DFT results

Q: What does r2SCAN meta-GGA give for a neutral Zn vacancy in HfRh2Zn (P4/mmm) (32-atom cell)?
A: The density of states N(E) averaged over approximately E_F ± 0.4 eV is 0.200 states/eV per atom.

Q: What does r2SCAN meta-GGA give for a C atom occupying a Ga lattice site (C(Ga)) (site 2 of 2) in CaGa4O7 (No. 15) (1 in 8)?
A: The substitutional energy is 4.6 eV.

Q: What does PBEsol+DMFT give for a neutral Co vacancy defect (v(Co)) (4-fold site) in Co5NiSe8 (No. 119) (28-atom cell)?
A: The largest long-lived d-shell local moment in the paramagnetic state is 0.466 μB and the instantaneous d-shell moment (maximum over sites) is 1.539 μB.

Task: estimate the DFT (PBEsol) result for the (100) surface of Ba8Ca (No. 139) (12.8 Å film).
Answer: work function 2.4 eV

Q: What does r2SCAN meta-GGA give for a Pb atom occupying a Ga lattice site (Pb(Ga)) in Hf2TiGa2 (No. 127) (1 in 12)?
A: The spin polarization P close to the Fermi level is -4.44 % and the max. atomic spin moment m_s is 1.202 μB.

Task: estimate the HISS result for the (110) surface of MgNbRuAl (No. 216) (13.3 Å film) (remark: doubtful: it includes the strain energy of another functional's geometry).
Answer: surface energy 2.2 J/m²

Q: What does r2SCAN+D4 give for the (100) surface of LaZnAl (Imm2) (9.2 Å film)?
A: The surface energy is 1.3 J/m².

Task: estimate the HSE06 hybrid DFT result for the (010) surface of HgZn3Te4 (Cm) (6.5 Å film).
Answer: surface energy 0.2 J/m²

Experimentally, CaWO4 (I41/a) has a C44 of 33.609 GPa (single crystal), a Poisson's ratio of 0.29, a longitudinal speed of sound of 4.616 km/s (tetragonal, 293 K, Hill average of single-crystal elastic constants), a transverse speed of sound of 2.466 km/s (tetragonal, 293 K, Hill average of measured adiabatic single-crystal elastic constants) and a Debye temperature of 348.1 K (tetragonal, 295 K, from elastic constants, Hill average of measured adiabatic single-crystal elastic constants).
Task: estimate the MACE-MPA-0 (machine-learned potential) result for calcium tungstate (CaWO4) (No. 88).
Answer: elastic modulus C44 14.42 GPa, Voigt-Reuss-Hill Poisson ratio ν_VRH 0.412, v_L (polycrystal) 3.850 km s⁻¹, polycrystalline transverse sound velocity 1.487 km s⁻¹ and Θ_D (elastic) 209.7 K

Task: estimate the r2SCAN meta-GGA result for Sr2CaIn4O9 (No. 155) (remark: doubtful).
Answer: hole eff. mass (directional harmonic avg.) 1.548 m_e

Q: What does MS0 give for a neutral Zr vacancy defect (v(Zr)) (14-fold site) in Zr3IrN (No. 63) (30-atom cell)?
A: The density of states N(E) averaged over approximately E_F ± 0.4 eV is 0.650 states/eV per atom.

Q: What does HISS give for the (100) surface of La2FeAlO6 (No. 87) (8.1 Å film) (remark: not the ground state; doubtful: the result may have an error that comes from the set-up or the analysis)?
A: The max. atomic spin moment m_s is 4.184 μB.

Task: estimate the HSE06 hybrid DFT result for a film with its surfaces parallel to the (10-10) planes of CoPd (about 9 Å thick ({211} on the underlying cubic axes), with Ir for the outermost Pd).
Answer: magnetic moment 1.3 μB/atom

Task: estimate the r2SCAN meta-GGA result for the (101) surface of TiNb2 (No. 139) (12.4 Å film).
Answer: mean nearest-neighbor separation 2.705 angstrom, slab thickness between the outermost nuclei 10.93 angstrom and shortest interatomic distance 2.576 angstrom

Q: What does DFT (PBEsol) give for YAu2Ga2 (I4/mmm)?
A: The density of states N(E) averaged over approximately E_F ± 0.2 eV is 0.447 states/eV per atom.

Task: estimate the DFT (PBEsol) result for BaAu2GaAl (P4/nmm).
Answer: enthalpy of formation -0.6 eV atom⁻¹

Q: What does SevenNet-l3i5 (machine-learned potential) give for a Cu atom occupying a Cd lattice site (Cu(Cd)) in Cd3Zn4Se7 (No. 146) (1 in 6)?
A: The substitutional energy is 1.2 eV.

Task: estimate the DFT-LDA result for HfV2SnS8 (No. 6).
Answer: magnetic moment 0.1 μB/atom

Task: estimate the SevenNet-0 (machine-learned potential) result for the (110) surface of CaAuZn3 (No. 63) (20.5 Å film).
Answer: surface energy 0.6 J/m²

Q: What does PET-OMat-S (machine-learned potential) give for Sb substituting for Si in W2Mo4C5Si (P3m1) (1 in 4)?
A: The substitutional energy is 2.3 eV.

Q: What does WC give for the (010) surface of W2MoVO8 (No. 65) (3.4 Å film)?
A: The density of states N(E) averaged over approximately E_F ± 0.2 eV is 0.626 states/eV per atom and the max. atomic spin moment m_s is 2.653 μB.

Q: What does HISS give for the (11-20) surface of GaAl2N2P (No. 156) (6.7 Å film)?
A: The E_vac − E_VBM is 5.7 eV.

Task: estimate the HISS result for the (010) surface of ordered Mg0.5Hg0.5S (No. 8) (5.7 Å film).
Answer: calculated minimum vertical band gap 3.609 eV

Q: What does r2SCAN meta-GGA give for a Ge atom occupying a Fe lattice site (Ge(Fe)) in Cs4Fe2O5 (No. 15) (1 in 8) (remark: not the ground state)?
A: The lattice parameter a is 7.446 angstrom, the unit-cell edge length b is 18.16 angstrom, the unit cell dimension c is 7.717 angstrom, the average distance from the dopant site to its 4 nearest neighbors is 1.773 angstrom and the relative variation of the volume per atom is 0.031 %.

Q: What does HSE06 hybrid DFT give for the (101) surface of Mg2Pt (I4/mcm) (10.5 Å film) (remark: doubtful: it includes the strain energy of another functional's geometry)?
A: The surface energy is 1.2 J/m².

Q: What does optB88-vdW give for a neutral Ag vacancy defect (v(Ag)) in SrAg2Te2 (No. 139) (25-atom cell, from the pure elements) (remark: doubtful: it includes the strain energy of another functional's geometry)?
A: The defect formation energy is 0.4 eV.

Q: What does DFT (PBEsol) give for a neutral Li vacancy defect (v(Li)) in lithium tetraiodogallate (LiGaI4) (No. 82) (48-atom cell, from the pure elements)?
A: The defect formation energy is 3.4 eV.

Task: estimate the r2SCAN-L result for A15 niobium-germanium.
Answer: density of states N(E) averaged over approximately E_F ± 0.4 eV 1.126 states/eV per atom

Q: What does DFT (PBEsol) give for a Fe atom occupying a Mo lattice site (Fe(Mo)) (site 2 of 2) in a sheet of Nb2WMo2S10 (1 in 4)?
A: The work function is 5.8 eV.

Task: estimate the TM result for the (100) surface of MnP-type rhodium monoarsenide (14.1 Å film).
Answer: density of states N(E) averaged over approximately E_F ± 0.2 eV 0.561 states/eV per atom

Q: What does r2SCAN meta-GGA give for the (110) surface of VMnAl2 (No. 216) (4.1 Å film) (remark: doubtful)?
A: The surface energy is 1.5 J/m².

Q: What does DFT (PBEsol) give for a Lu atom occupying an Y lattice site (Lu(Y)) (next to 3 S and 3 Se) in Y8CSe3S4 (No. 166) (1 in 16)?
A: The density of states N(E) averaged over approximately E_F ± 0.4 eV is 0.338 states/eV per atom.